α-cristobalite SiO₂(101) surface with 4.9 single silanol groups per nm², adsorbed product of the step O-SiH(NMe2)2* + H2O → O-SiH(NMe2)(OH)* + HNMe2 (earlier: SiH(NMe2)3 binds at O-H and loses NMe2 as HNMe2), coverage 0.61 per nm²; r2SCAN on r2SCAN+rVV10 geometries (remark: the product may have lower forms); E_vac(with adsorbate) − E_vac(without adsorbate): -0.28 eV